Simulation summary

1. orthorhombic Nb3W3Mo3MnFe2 [Imm2]: SevenNet-0 (machine-learned potential) Voigt–Reuss–Hill shear modulus 40.63 GPa, isotropic Young's modulus in the Voigt–Reuss–Hill (VRH) scheme 115.1 GPa, maximum phonon frequency at Γ (simulation cell) 230.7 cm⁻¹, excess enthalpy over a mechanical mixture of F-43m NbWMoMn and F-43m NbWMoFe -9.302 meV per atom, Hill-averaged Poisson ratio 0.416, isotropic aggregate VP 4.940 km s⁻¹
2. rhombohedral Hg2Zn3SSe4 [R3m], +2.4% biaxial strain parallel to (11-20): PBEsol mean atomic volume 24.8 A^3/atom
3. orthorhombic Zn5S2Te3 [Imm2]: PBEsol minimum optical phonon frequency ω_min at the Γ point (imaginary modes negative) 45.00 cm⁻¹
4. orthorhombic Mg2AsN3 [Cmc2_1]: DD-RSH-CAM calculated smallest direct gap 5.040 eV
5. Co2CuAl [Fmmm]: OFR2 magnetization M 0.62 μ_B/atom
6. 1T-PdSe2, at a pressure of 5 GPa: rev-vdW-DF2 D(E) averaged from about 0.2 eV below to about 0.2 eV above EF 0.422 states/eV per atom
7. CoPt2Sn [P4/mmm], on the lattice of RhPt2Sn: r2SCAN mean nearest-neighbour (NN) spacing 2.793 Å, average Co-site bond length (12 nearest neighbors) 2.820 Å
8. rhombohedral CaCu4P2 [R-3m], +1% biaxial strain parallel to (0001): HISS D(E) averaged from about 0.2 eV below to about 0.2 eV above EF 0.058 states/eV per atom, E_strained − E_unstrained 2.090 meV per atom, average in-plane stress (σxx + σyy)/2 (tensile > 0) 2.308 GPa
9. orthorhombic Rb3CuI2 [Immm], +1% biaxial strain parallel to (001): HSE06 calculated smallest direct gap 2.736 eV, E_strained − E_unstrained 0.485 meV per atom, average in-plane stress (σxx + σyy)/2 (tensile > 0) 0.151 GPa
10. orthorhombic MgBe3C8 [Immm]: rVV10 formation energy 0.59 eV per atom
11. rhombohedral LaCoH6 [R-3m]: PBEsol mean atomic volume 8.0 A^3/atom
12. monoclinic SrZrPb2O7 [C2]: PBEsol (remark: doubtful) mean electronic dielectric constant ε∞ 6.480, n∞ (orientational average) 2.546